First-principles data

| Formula | Symmetry | Case | Method | Result |
|---|---|---|---|---|
| MoSI | F-43m | start: r²SCAN | GW (G₀W₀@r²SCAN) | theoretical energy band gap 1.66 eV |
| MgAlB4 | P6/mmm | - | r²SCAN | solar absorptance of a flat surface 40 %; plasmonic FOM (−Re ε/Im ε) at 532 nm 0.00; optical reflectance for 532 nm light 46 %; light transmittance τv of a layer of thickness 10 nm under daylight illumination 49 % |
| Cd2ZnTeO6 | P2_1/c | - | r²SCAN | heat of formation -1.35 eV atom⁻¹ |
| Zr2TcCd | P4/mmm | - | r²SCAN | crystallographic density Dx 8.25 g cm⁻³; energy above the convex hull of competing phases -13 meV atom⁻¹; E_coh per atom 5.00 eV atom⁻¹; density of states at the Fermi level 0.81 per eV per atom |
| Li5Rh2 | P4/mbm | - | r²SCAN+rVV10 | magnetic moment per atom 0.00 μB per atom |
| SrBeSiO4 | I-4 | - | HSE06 | theoretical minimum vertical gap between the valence and conduction bands 6.87 eV |
| PtI2Br2 | I4/mmm | - | rev-vdW-DF2 | heat of formation 0.00 eV atom⁻¹ |
| YNiPt3Cu | P-6m2 | - | r²SCAN | magnetic moment per atom 0.15 μB per atom |
| BaMn2As2 | I4/mmm | - | r²SCAN | magnetic moment per atom 0.00 μB per atom |
| CaMg2TeBr4 | P-3m1 | - | HSE06 | theoretical minimum vertical gap between the valence and conduction bands 2.98 eV |
| KNaBiSbSe4 | C2 | - | HSE06 | theoretical energy band gap 1.48 eV |
| MoRu2Be | Fm-3m | - | PBEsol with the coupling to phonons | γ 2.30 mJ/(mol K²) |